Computed values

* Al1 Fe1 N2 (space group No. 122): r²SCAN ρ$_{calc}$ 4.26 g cm⁻³, decomposition energy ΔE$_d$ (compound minus competing phases) 59 meV atom⁻¹, cohesive energy E$_c$ 5.29 eV atom⁻¹
* YCo4Al (space group Cmmm): r²SCAN ρ$_{calc}$ 6.68 g cm⁻³, decomposition energy ΔE$_d$ (compound minus competing phases) 31 meV atom⁻¹, cohesive energy E$_c$ 4.67 eV atom⁻¹, DOS at E$_F$ 0.52 per eV per atom
* CsAc3SbAsTe2 (space group P2/m): r2SCAN+rVV10 ρ$_{calc}$ 6.50 g cm⁻³, decomposition energy ΔE$_d$ (compound minus competing phases) 26 meV atom⁻¹, cohesive energy E$_c$ 4.58 eV atom⁻¹
* Cr1 N4 S1 Zn4 (space group No. 82): r2SCAN+rVV10 ρ$_{calc}$ 5.39 g cm⁻³, decomposition energy ΔE$_d$ (compound minus competing phases) 65 meV atom⁻¹, cohesive energy E$_c$ 3.66 eV atom⁻¹
* B1 C1 W3 (space group No. 63): r²SCAN ρ$_{calc}$ 16.40 g cm⁻³, cohesive energy E$_c$ 7.69 eV atom⁻¹, DOS at E$_F$ 0.373 per eV per atom
* KBa11Mn23BP24 (space group Cm): r2SCANh ρ$_{calc}$ 4.54 g cm⁻³, decomposition energy ΔE$_d$ (compound minus competing phases) 35 meV atom⁻¹
* Al1 C2 Nb3 (space group No. 164): LDA ρ$_{calc}$ 7.12 g cm⁻³, decomposition energy ΔE$_d$ (compound minus competing phases) 59 meV atom⁻¹, DOS at E$_F$ 0.45 per eV per atom
* Al2 Ba1 In2 (space group No. 139): r2SCAN+rVV10 ρ$_{calc}$ 5.30 g cm⁻³, decomposition energy ΔE$_d$ (compound minus competing phases) 30 meV atom⁻¹, cohesive energy E$_c$ 3.37 eV atom⁻¹, DOS at E$_F$ 0.25 per eV per atom